First-principles data

Compound & Symmetry & Theory & Result \\
\hline
Rh2TaZr & No. 38 & r2SCAN & Ta quadrupolar coupling magnitude 276 MHz; max. NQR freq. (Ta) 55.4 MHz \\
GaPdHf & No. 190 & r2SCAN & Ga quadrupolar coupling magnitude 15.4 MHz; max. NQR freq. (Ga) 8.74 MHz \\
Sc2IrGa2 & P4/mbm & r2SCAN & Ga quadrupolar coupling magnitude 12.0 MHz; max. NQR freq. (Ga) 6.48 MHz \\
Sn2PdCa2 & No. 127 & r2SCAN & Pd quadrupolar coupling magnitude 33.2 MHz; max. NQR freq. (Pd) 9.97 MHz; V_zz(Sn) -18.7 ×10²¹ V/m²; asymmetry parameter of the electric field gradient at Sn 0.54 \\